Computed values

We ran PBEsol at r²SCAN's lattice on the Li-N pair (Li_Zn–N_O) in ZnO (charge state -1, C_3v symmetry) and found that its mean N–Zn distance (defect N to 3 Zn neighbours) is 1.904 Å and its mean Li–O distance (defect Li to 3 O neighbours) is 1.934 Å.